[DFT (PBE)] L12 MnZn3 (remark: not the ground state): θ_D from elastic constants = 343.6 K
[DFT (PBEsol)] ordered Ta0.5Nb0.5N in Pmma: θ_D from elastic constants = 649.3 K
[DFT (PBEsol)] ZrGe2Si3N8 in C2: θ_D from elastic constants = 650.0 K
[GFN1-xTB (tight binding)] SnSi7 in Amm2: θ_D from elastic constants = 435.0 K